Computed values

| formula | system | functional | remark | energy of the slab's highest occupied state with respect to vacuum after reaction and desorption of any gaseous byproduct [eV] | E_LUMO of the reacted slab vs. vacuum (any gas-phase product removed) [eV] | outward dipole moment change Δμ per cell after the reaction step, relative to the surface before it, excluding any gas-phase product [e Å] |
|---|---|---|---|---|---|---|
| α-cristobalite SiO2(101) with 4.9 single silanols per nm² | reaction Al-O-H* + LaCp3 → Al-O-La(C5H5)2* + CpH (next cycle's ligand exchange; following O-H* + AlMe3 → O-AlMe2* + CH4 and then O-AlMe2* + H2O → O-AlMe(OH)* + CH4 and then O-AlMe(OH)* + H2O → O-Al(OH)2* + CH4; the grafted Al is bonded to one O and one OH of the surface), 1.63 nm² cell | r2SCAN+rVV10 | the reference surface relaxed to a lower form; the starting fragment isn't quite the equation's | -5.78 | -1.96 | 0.51 |